We ran scalar-relativistic LDA on an isolated pair of neutral Kr and I atoms (lowest electronic state found, relative to the separate atoms) (remark: not checked against measurements) and found that its interaction energy at a separation of 0.7 Å is 957.2 eV, its interaction energy at a separation of 0.8 Å is 583.0 eV, its interaction energy at a separation of 0.9 Å is 367.6 eV, its interaction energy at a separation of 1 Å is 242.1 eV, its interaction energy at a separation of 1.1 Å is 164.8 eV and its interaction energy at a separation of 1.2 Å is 114.1 eV.